{"formula": "single H2 molecule on freestanding single-layer 1H-MoS2 with a V_MoS6 vacancy complex (one Mo and all six neighbouring S removed)", "xc": "r²SCAN+rVV10", "remark": "r2SCAN+rVV10 missed its lab check on the few such cases measured; the empty opening is metastable; the gas bonds to the opening on its way, and may stay there; the molecule splits and forms again on the way; the molecule can also react with the sheet", "potential energy at the permeation saddle point relative to infinite gas–sheet separation [eV]": 0.155, "energy difference between the permeation transition state and the physisorbed state [eV]": 0.209}